First-principles data

transition-state theory on rev-vdW-DF2//r2SCAN+rVV10 (no better than guessing on published processes) predicts that the initial uptake of tricarbonyl(2,3-dimethylbutadiene)ruthenium with no inhibitor on Ru(0001), with a quarter layer of O in hcp hollows (2×2) versus methylated amorphous SiO2 (a model of SiOCH), with 2.8 Si-CH3 and 1.4 OH per nm² (precursor partial pressure 10 Pa) (remark: this method missed its lab check on sticking probabilities; first steps on ideal surfaces, not a film's selectivity; one patch of a glass that a learned potential made; the slab may have a lower form; this approach missed its lab check on selectivity; uptake on O-covered Ru may be too high; uptake on SiOCH may be too low) has a log10 of the uptake rate on O-covered Ru over that on SiOCH (150 °C) of 14.3.